Simulation summary

1. Al2CS (space group R3m), -0.5% uniaxial deformation along [1-100]: DFT (PBEsol) strain energy E_s 0.226 meV per atom, σ (uniaxial, tension positive) -0.945 GPa
2. Ta2WGe6 (space group C222), -4.5% uniaxial strain along [100], other dimensions held: MACE-MPA-0 (machine-learned potential) strain energy E_s 37.16 meV per atom, σ (uniaxial, tension positive) -17.84 GPa
3. TiVO4 (space group Pc), +1.5% uniaxial strain along [001]: MACE-MPA-0 (machine-learned potential) strain energy E_s 1.364 meV per atom, σ (uniaxial, tension positive) 2.798 GPa
4. MgZnTi2O6 (space group R3), (0001) biaxial strain, ε = +1%: WC (remark: doubtful: it includes the strain energy of another functional's geometry) strain energy E_s 6.276 meV per atom
5. Sn3Si (space group P-4m2), -0.8% uniaxial deformation along [110]: PET-OMAD-S (machine-learned potential) strain energy E_s 0.221 meV per atom, σ (uniaxial, tension positive) -0.297 GPa
6. trigonal Te (space group P3_121), (0001) biaxial strain, ε = +1%: PBEsol+D3(BJ) strain energy E_s 0.916 meV per atom, avg. in-plane stress (+ = tension) 0.526 GPa
7. Ni4SiGe3 (space group Pmn2_1), +1.5% uniaxial deformation along [001]: DFT (PBEsol) (remark: doubtful) strain energy E_s 0.753 meV per atom
8. NbSSe (space group P-6m2), uniaxially strained by +1.5% along [1-100], zero transverse strain: PBE+D3(BJ) strain energy E_s 1.887 meV per atom, σ (uniaxial, tension positive) 2.401 GPa
9. Bi2Se2Te, free-standing 2D crystal, +1% equibiaxial in-plane strain: DFT (LDA) strain energy E_s 1.431 meV per atom, mean in-plane 2D stress (positive = tensile) 0.783 N/m
10. SnGe3SeTe3 (space group Cm), +2% (001) biaxial strain, out-of-plane dimension fixed: SevenNet-0 (machine-learned potential) strain energy E_s 5.508 meV per atom, avg. in-plane stress (+ = tension) 1.496 GPa
11. Mo4S4SeTe3 (space group P3m1), +4.5% shear strain between [11-20] and [1-100]: MACE-MPA-0+D3(BJ) (machine-learned potential) strain energy E_s 9.005 meV per atom, τ_shear 3.143 GPa
12. Hf2Sn2SeS7 (space group P1), (001) biaxial strain, ε = +1%: DFT (PBEsol) strain energy E_s 1.621 meV per atom, avg. in-plane stress (+ = tension) 1.342 GPa
13. Hg2SSe (space group P3m1), -3.6% (0001) biaxial strain, out-of-plane dimension fixed: PBEsol+D3(BJ) strain energy E_s 31.16 meV per atom, avg. in-plane stress (+ = tension) -5.538 GPa
14. ZnCdTe2 (space group R3m), (0001) biaxial strain, ε = +0.75%: MACE-MPA-0 (machine-learned potential) strain energy E_s 0.849 meV per atom, avg. in-plane stress (+ = tension) 0.541 GPa
15. SnSi7C8 (space group P3m1), (0001) biaxial strain, ε = -1.6%: PET-OMAD-S (machine-learned potential) strain energy E_s 9.319 meV per atom, avg. in-plane stress (+ = tension) -8.845 GPa
16. Ta2NiS5 (space group Cmcm), +1% (010) biaxial strain, out-of-plane dimension fixed: PET-OMAD-S+D3(BJ) (machine-learned potential) strain energy E_s 1.928 meV per atom, avg. in-plane stress (+ = tension) 1.712 GPa